Computed values

crystal, symmetry, case, theory, remark, energy of substitution [eV]
ordered InP0.5Sb0.5, R3m, "point defect Pb_In (next to 1 P and 3 Sb), substitution level 1/14", RPBE, doubtful: it includes the strain energy of another functional's geometry, 1.02
Pb3S2Se, I4/mmm, "point defect As_S, substitution level 1/10", r2SCAN+rVV10+SOC, doubtful: it includes the strain energy of another functional's geometry, 1.75
Ga2Te5, I4/m, "point defect Ge_Ga, substitution level 1/8", PBE+D3(BJ), doubtful: it includes the strain energy of another functional's geometry, 1.02
Sc5GaN6, P-3m1, "point defect Hf_Sc (site 3 of 3), substitution level 1/20", r2SCAN+D3(BJ), doubtful, -0.31